DFT results

r2SCAN+SOC gives a neutral Si-site vacancy (VSi) (site 1 of 2) in La8Si5As [I-4] (28-atom cell) a density of states within about 0.4 eV of the Fermi energy of 0.783 states/eV per atom.